formula, space group, system, theory, remark, result
α-quartz SiO2, #154, "pair made of Si-site Ga and Si-site Zr, charge 0, spin 1/2, about C1 symmetry, nucleus: Zr with 4 O at 1.90 to 2.05 Å, part of the defect, 2.05 Å from the atom with the most spin", DFT-HSE06, "HSE06, which gave the structure, may spread the hole too far; the isotropic part is numerically unsure by about 3 MHz; the isotropic part lacks core polarization", ⁹¹Zr Fermi contact term A_iso 16.3 MHz
W/Mo(211) (single adatom), -, -, r2SCAN+rVV10, "this method missed its lab check on barriers; the adatom is metastable, as it's lower once it enters or rearranges the surface; the program warned about an electronic state; the slab's magnetism may be an artefact", surface exchange barrier 1.263 eV